Task: estimate the r²SCAN result for the (31-1) surface of Na5Zr2F13 (C2/m).
Answer: surface energy per unit area 0.51 J/m²

Task: estimate the r²SCAN result for tetragonal MgZr4N5 (I4/m, No. 87).
Answer: lowest of the three principal plasma energies 4.96 eV, principal plasma energy ratio ħω_p,mid/ħω_p,max 0.68, solar absorptance α_s (flat surface) 34 %, visible light transmittance of a film 10 nm thick 68 %, localised surface plasmon Q factor (−ε_1/ε_2) for 633 nm light 1.91 and power reflection coefficient at 633 nm 78 %

Task: estimate the r²SCAN result for orthorhombic Sc3IrB7 (Cmcm, No. 63).
Answer: E_form -0.80 eV/atom

Q: What does r²SCAN give for trigonal Mg5CdO6 (P-3m1, No. 164)?
A: The density is 4.61 g/cm³, the energy above the lowest-energy combination of other phases is 34 meV/atom and the cohesive energy (E_coh) is 4.88 eV/atom.

Task: estimate the r2SCAN+rVV10 result for tetragonal BiSc4Te3 (I4/mmm, No. 139).
Answer: G-modulus 36 GPa and Young's modulus 92 GPa

Task: estimate the DD-r2SCANH with spin-orbit coupling result for rhombohedral ordered Mg0.5Cd0.5O (R-3m, No. 166).
Answer: calculated bandgap energy 3.97 eV

Task: estimate the HSE result for Al2V4O9 (P-3c1).
Answer: calculated minimum direct band gap 2.34 eV

Q: What does r²SCAN give for rhombohedral Ir2Ge3(11-23) (R-3c, No. 167)?
A: The surface energy per unit area is 1.18 J/m².

Q: What does GGA-PBEsol give for Ta2NiAs (P21/m)?
A: The mean atomic volume is 15.0 Å³ per atom.

Task: estimate the HSE result for As2TeSe2 (C2/m).
Answer: calculated minimum direct band gap 0.97 eV

Q: What does r²SCAN give for Ag6CuF12 (R-3)?
A: The calculated bandgap energy is 0.00 eV.

Task: estimate the GGA-PBEsol result for orthorhombic Sr2La2O5 (Cmce, No. 64).
Answer: bulk modulus 111 GPa

Task: estimate the r2SCAN+rVV10 result for monoclinic BaBiAs2 (C2/m, No. 12).
Answer: bulk modulus 36 GPa

Task: estimate the r²SCAN result for tetragonal AgCuAl2Te4(1 0 2) (I-4, No. 82).
Answer: surface energy per unit area 0.39 J/m²

Q: What does r²SCAN give for hexagonal Fe3Co3Ga2B (P-62m, No. 189)?
A: The density is 8.10 g/cm³, the energy above the lowest-energy combination of other phases is 102 meV/atom, the cohesive energy (E_coh) is 4.59 eV/atom and the electronic DOS g(E_F) is 0.51 per eV per atom.

Task: estimate the r²SCAN result for rhombohedral Ba3Ir2O9 (R-3c, No. 167).
Answer: Λ_50 at 300 K (phonon BTE, r2SCAN) 13.1 nm, four-phonon contribution to the total scattering rate of heat-carrying phonons at 300 K (BTE, r2SCAN) 10.5 % and ratio of polycrystalline to single-crystal lattice thermal conductivity for 50 nm grains at 300 K in r2SCAN 72.6 %

Task: estimate the r2SCAN+rVV10 result for orthorhombic CaB2C6 (Cmmm, No. 65).
Answer: bulk modulus 140 GPa

Task: estimate the r²SCAN result for tetragonal YThCo4B4 (P4/mmm, No. 123).
Answer: ρλ product 17.8 10⁻¹⁶ Ω m², resistivity × electron MFP, best axis 12.7 10⁻¹⁶ Ω m², product of bulk resistivity and mean free path along the least favourable axis 22.3 10⁻¹⁶ Ω m² and current spin polarisation (positive for majority spin) 0.00 %

Q: What does an optimally tuned hybrid with spin-orbit coupling give for chalcopyrite BeSnAs2?
A: The calculated bandgap energy is 1.26 eV.

Q: What does r²SCAN give for monoclinic Ga4Al2O9 (C2/m, No. 12)?
A: The bulk modulus is 190 GPa.

Q: What does r²SCAN give for hexagonal Co6Si2B (P-62m, No. 189)?
A: The principal plasma energy ratio ħω_p,mid/ħω_p,max is 0.25, the solar absorptance α_s (flat surface) is 45 %, the visible light transmittance of a film 10 nm thick is 24 %, the localised surface plasmon Q factor (−ε_1/ε_2) for 633 nm light is 0.00, the power reflection coefficient at 633 nm is 53 % and the difference in reflectivity between polarization directions at a wavelength of 633 nm is 3 points.

Task: estimate the an optimally tuned hybrid with spin-orbit coupling result for ZnInGaO4 (R3m).
Answer: calculated bandgap energy 3.76 eV
In experiments on ZnInGaO4 (phase not stated), the band gap is 3.4 eV.

Q: What does r²SCAN give for monoclinic SrLaMgTaO6 (P21, No. 4)?
A: The total magnetic moment per atom is 0.00 μB/atom.

Task: estimate the HSE06+D3 result for tetragonal AgCuMgSiTe4 (I-4, No. 82) (remark: with spin-orbit coupling).
Answer: energy above the lowest-energy combination of other phases 41 meV/atom